Calculations on a surface W atom (bonded to 10 W, and to S of the adsorbate; level with the adsorbate-free surface's top heavy atom; one of 2 alike) beside reacted HexSH (split into C6H13S (on W) and H (on W)) on adsorbate-free W(110) (surface concentration Γ = 0.88 nm⁻²) with RPBE ΔSCF on r2SCAN+rVV10 geometries (remark: its lab check passed, but had no case like this; other products may be lower) yield a core-level W 4f7/2 binding energy (from the Fermi level, calibrated to one measured line) of 31.17 eV and a core-level W 4f7/2 binding-energy shift (relative to the substrate's own line) of -0.22 eV.